At the PET-MAD-S 1.6 (machine-learned potential) level, Y₂ZrIr₃ [P4/mmm] (-1% (001) biaxial strain) shows an E_strain of 1.970 meV per atom and an average in-plane stress (tensile positive) of -1.676 GPa.
At the MACE-MPA-0 (machine-learned potential) level, Ni3Cd4 [R-3m] (remark: without LO-TO splitting) shows a highest optical phonon frequency at Γ of 236 1/cm.